reaction TiCpCl3* → TiCl3* + (Cp)* on Al-terminated Al3Ti(110) precovered with 17.1 Al per nm², 1.4 nm² cell; rev-vdW-DF2 (remark: the barrier may be too high, as the path starts above the reactants' lowest state; DFT didn't follow the whole path); Ti–C distance in the transition state, breaking bond: 2.18 Å; magnitude of the TS imaginary frequency with the slab atoms held fixed: 41 cm^-1; net Bader charge of the adsorbate at the transition state: -0.75 e; ΔZPE‡ (forward): -0.08 eV